First-principles data

| formula | case | functional | remark | result |
|---|---|---|---|---|
| Ti diffusion along the coincidence interface of Cu(111) with bcc Ta(110) | matched at 14:10 surface cells, rotated by 10.2°, Ta strained by 3.1% and -2.7% | RPBE | the same calculation in r2SCAN missed its lab check; an idealized interface | excess energy of Ti on a substitutional site over the most favorable Ti configuration there 0.00 eV; energy of the Ti–vacancy pair on the Cu lattice sites above the Ti ground-state configuration there 0.52 eV |
| Ti diffusion along the Σ17 (530)[001] symmetric tilt grain boundary in bcc Mo | - | PBEsol | the same calculation in r2SCAN missed its lab check | excess energy of Ti on a substitutional site over the most favorable Ti configuration there 0.00 eV; energy of the Ti–vacancy pair on the Mo lattice sites above the Ti ground-state configuration there 1.28 eV; energy of the Ti interstitial/interstitialcy relative to the lowest-energy Ti configuration there 1.50 eV |
| GB diffusion of Ti in the Σ5 (210)[001] symmetric tilt GB of fcc Rh | - | r2SCAN | this method missed its lab check | excess energy of Ti on a substitutional site over the most favorable Ti configuration there 0.00 eV; energy of the Ti–vacancy pair on the Rh lattice sites above the Ti ground-state configuration there 1.04 eV; energy of the Ti interstitial/interstitialcy relative to the lowest-energy Ti configuration there 1.06 eV |
| Ti diffusion along the Σ11 [1-10] symmetric tilt boundary with a (113) boundary plane in fcc Ir | - | PBEsol | the same calculation in r2SCAN missed its lab check | excess energy of Ti on a substitutional site over the most favorable Ti configuration there 0.00 eV; energy of the Ti–vacancy pair on the Ir lattice sites above the Ti ground-state configuration there 1.48 eV |